At the DFT (PBEsol) level, rhombohedral MoAl in R-3m shows a density of 6.692 g/cm³, a mean distance to the nearest neighbour of 2.761 Å, a lattice constant a of 2.806 Å, a lattice constant c of 13.42 Å and a mean distance from the Al site to its 12 nearest neighbours of 2.784 Å.
At the DFT (PBEsol) level, cubic GaInSb2 in F-43m shows a density of 5.622 g/cm³, a mean distance to the nearest neighbour of 2.705 Å and a lattice constant a of 12.65 Å.
At the DFT (PBE) level, cubic MnCu3 in Pm-3m (remark: not the ground state) shows a density of 7.979 g/cm³, a mean distance to the nearest neighbour of 2.624 Å, a lattice constant a of 3.711 Å and a mean distance from the Mn site to its 12 nearest neighbours of 2.624 Å.
According to DFT (PBEsol), rhombohedral ZnMnSSe in R3m has a density of 5.574 g/cm³, a mean distance to the nearest neighbour of 2.560 Å, a lattice constant a of 3.642 Å, a lattice constant c of 18.00 Å and a mean distance from the Zn site to its 6 nearest neighbours of 2.582 Å.